{"formula": "ZnSnS2", "case": "two-dimensional (2D) nanosheet, on the lattice of SnZnSe2", "xc": "PBE0@PBE", "remark": "doubtful", "CBM depth below vacuum [eV]": 4.2}
{"formula": "MoWO6", "case": "two-dimensional (2D) nanosheet, +2.4% uniaxial strain along a shortest lattice vector, other dimensions held", "xc": "r2SCAN meta-GGA", "remark": "doubtful", "CBM depth below vacuum [eV]": 7.1}
{"formula": "Sb4S3Se3", "case": "two-dimensional (2D) nanosheet, -1% biaxial strain in its plane", "xc": "DFT-LDA", "remark": "doubtful", "CBM depth below vacuum [eV]": 4.5}
{"formula": "Bi4SSe5", "case": "two-dimensional (2D) nanosheet", "xc": "PBE0@PBE", "remark": "doubtful", "CBM depth below vacuum [eV]": 4.5}
{"formula": "NaBiCl4", "case": "sheet", "xc": "HSE06@PBE", "CBM depth below vacuum [eV]": 4.4}
{"formula": "GaIn5Se6", "case": "two-dimensional (2D) nanosheet, +1.5% biaxial strain in its plane", "xc": "DFT (PBEsol)", "remark": "doubtful", "CBM depth below vacuum [eV]": 4.6}
{"formula": "Hf3Se5Te", "case": "two-dimensional (2D) nanosheet, +1.2% biaxial strain in its plane", "xc": "PW91", "CBM depth below vacuum [eV]": 4.9}
{"formula": "ZrS2", "case": "two-dimensional (2D) nanosheet", "xc": "HSEsol", "CBM depth below vacuum [eV]": 5.1}
{"formula": "HfPt3Se8", "case": "sheet, +2.4% biaxial strain in its plane", "xc": "DFT (PBE)", "CBM depth below vacuum [eV]": 4.8}
{"formula": "ZrSSe", "case": "two-dimensional (2D) nanosheet", "xc": "DFT (PBEsol)", "remark": "doubtful", "CBM depth below vacuum [eV]": 5.2}
{"formula": "MoWS3Se", "case": "two-dimensional (2D) nanosheet, +1.6% uniaxial strain in its plane, at right angles to a shortest lattice vector, other dimensions held", "xc": "PBE0@PBE", "remark": "doubtful", "CBM depth below vacuum [eV]": 3.7}
{"formula": "SnSe", "case": "two-dimensional (2D) nanosheet, +1% biaxial strain in its plane", "xc": "DFT (PBEsol)", "CBM depth below vacuum [eV]": 3.5}
{"formula": "GeTe", "case": "two-dimensional (2D) nanosheet", "xc": "HSE06 hybrid DFT", "CBM depth below vacuum [eV]": 4.4}
{"formula": "H4MgCdO4", "case": "two-dimensional (2D) nanosheet, +2% biaxial strain in its plane", "xc": "DFT (PBE)", "CBM depth below vacuum [eV]": 1.5}
{"formula": "CoSr2O2I2", "case": "two-dimensional (2D) nanosheet", "xc": "RPBE+U", "remark": "doubtful", "CBM depth below vacuum [eV]": 3.9}
{"formula": "Hf3S5Te", "case": "two-dimensional (2D) nanosheet, +3% biaxial strain in its plane", "xc": "DFT (PBE)", "CBM depth below vacuum [eV]": 4.9}
{"formula": "HfS2", "case": "two-dimensional (2D) nanosheet, +4% uniaxial strain along a shortest lattice vector", "xc": "DFT-LDA", "CBM depth below vacuum [eV]": 5.5}
{"formula": "GeSb2Te4", "case": "two-dimensional (2D) nanosheet", "xc": "DFT (PBEsol)", "CBM depth below vacuum [eV]": 4.1}
{"formula": "Y2Se3", "case": "two-dimensional (2D) nanosheet", "xc": "DFT (PBE)", "CBM depth below vacuum [eV]": 4.6}
{"formula": "PtSnS2Se2", "case": "two-dimensional (2D) nanosheet, +0.5% uniaxial strain in its plane, at right angles to a shortest lattice vector", "xc": "rev-vdW-DF2", "remark": "doubtful", "CBM depth below vacuum [eV]": 4.6}
{"formula": "GaIn2Te3", "case": "two-dimensional (2D) nanosheet", "xc": "DFT (PBEsol)", "CBM depth below vacuum [eV]": 3.8}
{"formula": "ZrHfS2Se2", "case": "two-dimensional (2D) nanosheet, -1% biaxial strain in its plane", "xc": "DFT (PBE)", "CBM depth below vacuum [eV]": 5.3}
{"formula": "MoSe2", "case": "sheet, on the lattice of MoS2", "xc": "DFT (PBEsol)", "CBM depth below vacuum [eV]": 3.8}
{"formula": "ZnCl2", "case": "two-dimensional (2D) nanosheet", "xc": "DFT (PBE)", "CBM depth below vacuum [eV]": 3.5}
{"formula": "In2SeS", "case": "two-dimensional (2D) nanosheet", "xc": "r2SCAN meta-GGA", "remark": "doubtful", "CBM depth below vacuum [eV]": 4.4}
{"formula": "Ga4Te2SeS", "case": "sheet, +2% uniaxial strain along a shortest lattice vector", "xc": "DFT (PBEsol)", "remark": "doubtful", "CBM depth below vacuum [eV]": 4.2}
{"formula": "SnGeSe4", "case": "sheet", "xc": "PBE+D3", "CBM depth below vacuum [eV]": 5.6}
{"formula": "SnS2", "case": "sheet", "xc": "DFT (PBE)", "CBM depth below vacuum [eV]": 5.3}
{"formula": "GaSe", "case": "two-dimensional (2D) nanosheet, on the lattice of GaS", "xc": "DFT (PBEsol)", "remark": "doubtful", "CBM depth below vacuum [eV]": 3.6}
{"formula": "Mg2Cd2I5Cl3", "case": "sheet, +4% biaxial strain in its plane", "xc": "DFT-LDA", "CBM depth below vacuum [eV]": 4.1}
{"formula": "MoTe2", "case": "two-dimensional (2D) nanosheet", "xc": "DFT (PBE)", "CBM depth below vacuum [eV]": 3.8}
{"formula": "TiBr2", "case": "two-dimensional (2D) nanosheet, +1.2% uniaxial strain along a shortest lattice vector", "xc": "HSE06 hybrid DFT", "CBM depth below vacuum [eV]": 4.2}